Computed values

Crystal; Symmetry; Case; Functional; Remark; Result
Nb3Br8; -; neutral Br vacancy (site 3 of 4) in a sheet, 33-atom cell, Br-rich; r²SCAN; -; ΔE_f 3.02 eV
Ti6TaAlC4; P-6m2, no. 187; neutral V_Ti center (site 3 of 3), vs. pure elements, 48 atoms/cell; r²SCAN; -; ΔE_f 7.78 eV
Pb5Se2Te3; Immm; (100) surface, 6.7 Å film; GGA-PBEsol; doubtful: the cells may differ in a second way, such as a distortion that only some of them made, so their differences needn't come from the stated change; theoretical smallest valence-to-conduction band gap at the same k-point 0.293 eV
YScN2; R3m, no. 160; neutral V_Sc center (site 2 of 4), calculated in a cell of 48 atoms; r2SCANh; -; "theoretical maximum bandgap in the neighbourhood of the Fermi energy 0.775 eV; theoretical HOMO-LUMO energy gap ΔE_HL 0.000 eV; largest atomic spin magnetic moment 0.169 μ_B"
TaVO5; Pnma, no. 62; Pd_V center, sublattice concentration 1/4; MS-B86bl; doubtful: the moment doesn't fit the electron count, so bands are partly filled on this k-mesh; "theoretical maximum bandgap in the neighbourhood of the Fermi energy 0.214 eV; theoretical HOMO-LUMO energy gap ΔE_HL 0.000 eV"
Ti2TaNbAl10Hg2; Pmm2, no. 25; dopants on mutually distant sites; r²SCAN; -; minimum distance between the two mercury atoms 6.794 Å
D019 WIr3; -; Fe_Ir center, sublattice concentration 1/18; MS1; -; "DOS within ~0.4 eV of E_F 0.524 states/eV per atom; spin polarization near E_F 5.29 %; net μ_spin per cell 1.478 μ_B; largest atomic spin magnetic moment 2.050 μ_B"
Hf5In2; C2/m, no. 12; (100) surface plane, 18.9 Å slab; HSE; doubtful: it includes the strain energy of another functional's geometry; γ_surf 1.98 J m-2
rhombohedral As; -; Si_As center, sublattice concentration 1/54; rVV10; doubtful; substitution energy E_sub 0.30 eV
Ag2SnS2Se; Cmc21, no. 36; (100) surface plane, 18.3 Å slab; GGA-PBEsol; -; ionization energy 5.24 eV
bcc Cr; -; Lu_Cr center, sublattice concentration 1/32; OFR2; -; substitution energy E_sub 2.71 eV
SnPb3GeSi; Cm; -; GGA-PBEsol; -; E_f 0.26 eV atom⁻¹
LiGaPb2O6; P-31m, no. 162; (10-10) surface plane, 18.7 Å slab; HSEsol; -; ionization energy 7.45 eV
cubic BaZrO3; Pm-3m, no. 221; W_Zr center, sublattice concentration 1/8; TM; -; "net μ_spin per cell 2 μ_B; largest atomic spin magnetic moment 1.189 μ_B"
Hf5ZrC3N3; Amm2, no. 38; neutral Zr_Hf center (next to 4 C and 2 N), calculated in a cell of 24 atoms; vdW-DF-cx; -; DOS within ~0.4 eV of E_F 0.228 states/eV per atom
MgAc2O4; I4/mmm, no. 139; (100) surface plane, 5.9 Å slab; r²SCAN; -; ionization energy 3.42 eV